Task: estimate the rev-vdW-DF2//r2SCAN+rVV10 result for the reaction O-Hf(OMe)3* + H2O + H2O → O-Hf(OH)(OMe)2* + MeOH + H2O (co-reactant's ligand exchange; following O-H* + Hf(OMe)4 → O-Hf(OMe)3* + MeOH; the grafted Hf is bonded to one O and one OH of the surface) on SiO2(101) surface (α-cristobalite) bearing 4.9 OH/nm² as single silanols (1.63 nm² surface cell) (remark: not checked against measurements).
Answer: coadsorption energy Eco-ads of both molecules before they react, negative if bound -1.69 eV, overall reaction energy, from separated reactants to separated products 0.04 eV, energy change from separated reactants to products still adsorbed on the surface -1.37 eV and total desorption energy of the two gaseous products 1.40 eV